Computed values

Within RPBE//r²SCAN+rVV10, the reaction HI(g) → I(surface) + 1/2 H2(g) on I/Au(100) with 8.9 I atoms nm⁻² adsorbed on the originally clean surface (lateral cell area of 1.34 nm²) (remark: r2SCAN+rVV10 missed its lab check; a rebuilt layer, which a real surface needn't reach) is found to have a mean differential reaction energy over the range from zero to this coverage of -0.30 eV. Within r²SCAN+rVV10, the reaction NH2(surface) + HBr(g) → Br(surface) + NH3(g) on (10-10) surface of β-Si3N4 bearing 4.5 NH2 and 4.5 NH per nm², after 0.8 NH2 per nm² were replaced by Br (lateral cell area of 1.32 nm²) (remark: not checked against measurements) is found to have a mean differential reaction energy over the range from zero to this coverage of -0.24 eV. Within rev-vdW-DF2//r²SCAN+rVV10, the reaction 1/2 Br2(g) → Br(surface) on initially bare Rh(100), after adsorbing 10.5 Br per nm² (1.15 nm² cell) (remark: r2SCAN+rVV10 missed its lab check; a rebuilt layer, which a real surface needn't reach; r2SCAN+rVV10's magnetism here may be an artefact) is found to have a mean differential reaction energy over the range from zero to this coverage of -1.55 eV and a mean energy change of the reaction on going from 7.0 nm⁻² to this coverage of -0.51 eV. Within r²SCAN+rVV10, the reaction H2O(g) → O(surface) + H2(g) on pristine CoSi2(111) slab with Si-Co-Si trilayer termination after O adsorption at 16.4 per nm² (lateral cell area of 1.10 nm²) (remark: not checked against measurements; a rebuilt layer, which a real surface needn't reach; the slab may be too thin) is found to have a mean differential reaction energy over the range from zero to this coverage of -1.77 eV. The reaction NH3(g) → N(surface) + 3/2 H2(g) on silicon (100) surface, initially bare with p(2×2) buckled dimers, with 6.8 × 10¹⁴ N atoms/cm² adsorbed (lateral cell area of 1.18 nm²) was studied in RPBE//r²SCAN+rVV10 (remark: r2SCAN+rVV10 missed its lab check on metals; a rebuilt layer, which a real surface needn't reach), where its mean differential reaction energy over the range from zero to this coverage equals -0.02 eV. Within RPBE//r²SCAN+rVV10, the reaction H(g) → H(surface) on initially bare GaN(10-10), after adsorbing 6.1 H per nm² (0.99 nm² cell) (remark: not checked against measurements) is found to have a mean differential reaction energy over the range from zero to this coverage of -3.08 eV. The reaction N(g) → N(surface) on reconstructed C54 TiSi2(001) slab with 15.3 N per nm² adsorbed (lateral cell area of 1.57 nm²) was studied in RPBE//r²SCAN+rVV10 (remark: not checked against measurements; a rebuilt layer, which a real surface needn't reach), where its mean differential reaction energy over the range from zero to this coverage equals -6.07 eV. The reaction 1/2 F2(g) → F(surface) on F/Pd(111) with 5.1 F atoms nm⁻² adsorbed on the originally clean surface (lateral cell area of 0.79 nm²) was studied in rev-vdW-DF2//r²SCAN+rVV10 (remark: r2SCAN+rVV10 missed its lab check; its electronic state is in doubt; r2SCAN+rVV10's magnetism here may be an artefact), where its mean differential reaction energy over the range from zero to this coverage equals -2.12 eV and its mean energy change of the reaction on going from 3.8 nm⁻² to this coverage equals -2.03 eV. The reaction N(surface) + 3/2 F2(g) → 3 F(surface) + 1/2 N2(g) on AlN(0001), with three F for every four top Al atoms, after replacing 1.0 N per nm² by 3 F each (lateral cell area of 1.00 nm²) was studied in rev-vdW-DF2//r²SCAN+rVV10 (remark: not checked against measurements; a rebuilt layer, which a real surface needn't reach; the polar slab has an unscreened field), where its mean differential reaction energy over the range from zero to this coverage equals -11.20 eV. Within rev-vdW-DF2//r²SCAN+rVV10, the reaction S(g) → S(surface) on S/Ru(10-10) with 4.4 S atoms nm⁻² adsorbed on the originally clean surface (lateral cell area of 0.92 nm²) (remark: r2SCAN+rVV10 missed its lab check; r2SCAN+rVV10's magnetism here may be an artefact) is found to have a mean differential reaction energy over the range from zero to this coverage of -6.04 eV. Within RPBE//r²SCAN+rVV10, the reaction O(g) → O(surface) on Ge(100)-(2×1), with one Cl on each dimer atom, after adsorbing 3.1 O per nm² (1.28 nm² cell) (remark: r2SCAN+rVV10 missed its lab check on metals; a rebuilt layer, which a real surface needn't reach) is found to have a mean differential reaction energy over the range from zero to this coverage of -4.70 eV. The reaction H2O(g) → O(surface) + H2(g) on originally adsorbate-free diamond(100) with rows of non-buckled dimers in 2×1 order, with 7.9 O nm⁻² added by adsorption (lateral cell area of 1.01 nm²) was studied in RPBE//r²SCAN+rVV10 (remark: r2SCAN+rVV10 missed its lab check on metals; a rebuilt layer, which a real surface needn't reach; r2SCAN+rVV10's magnetism here may be an artefact), where its mean differential reaction energy over the range from zero to this coverage equals -0.17 eV. The reaction O(surface) + H2S(g) → S(surface) + H2O(g) on initially clean MgO(100) after S-for-O substitution at 2.8 nm⁻² (lateral cell area of 1.41 nm²) was studied in HSE06//r²SCAN+rVV10 (remark: not checked against measurements), where its mean differential reaction energy over the range from zero to this coverage equals 0.21 eV and its mean energy change of the reaction on going from 0.7 nm⁻² to this coverage equals 0.27 eV. The reaction H(g) → H(surface) on H/Mo(100) with 7.6 H atoms nm⁻² adsorbed on the originally clean surface (lateral cell area of 0.79 nm²) was studied in RPBE//r²SCAN+rVV10 (remark: r2SCAN+rVV10 missed its lab check; r2SCAN+rVV10's magnetism here may be an artefact), where its mean differential reaction energy over the range from zero to this coverage equals -2.81 eV. Within RPBE//r²SCAN+rVV10, the reaction O(surface) + Br2(g) → 2 Br(surface) + 1/2 O2(g) on initially bare rutile SnO2(110), after replacing 7.0 O per nm² by 2 Br each (1.29 nm² cell) (remark: not checked against measurements; a rebuilt layer, which a real surface needn't reach; sensitive to the slab's thickness) is found to have a mean differential reaction energy over the range from zero to this coverage of 0.70 eV. Within r²SCAN+rVV10, the reaction O(surface) + H2S(g) → S(surface) + H2O(g) on clean amorphous Al2O3 surface after O-to-S exchange at 7.2 sites per nm² (lateral cell area of 1.11 nm²) (remark: not checked against measurements; a rebuilt layer, which a real surface needn't reach; one patch of a glass that a learned potential made) is found to have a mean differential reaction energy over the range from zero to this coverage of 0.65 eV and a mean energy change of the reaction on going from 5.4 nm⁻² to this coverage of 0.87 eV.